Simulation summary

Task: estimate the r²SCAN+rVV10 result for the reaction PHC(CH3)3* → PH2* + CH2C(CH3)2(g) (β-hydride elimination; the group's β H atom goes to the P atom that bore the alkyl) at the two atoms of one dimer (Si-PHC(CH3)3 and Si-H) on otherwise hydrogen-terminated Si(001) 2x1 surface (periodic surface cell, 2.36 nm²) (remark: a structure isn't fully relaxed).
Answer: H-P distance at the transition state (a bond that the reaction forms) 1.94 Å, C-H distance at the transition state (a bond that the reaction breaks) 1.20 Å, P-C distance at the transition state (a bond that the reaction breaks, shorter of two) 2.93 Å, P-C distance at the transition state (a bond that the reaction breaks, longer of two) 3.01 Å and lower bound on the transition state's imaginary frequency 198 cm-1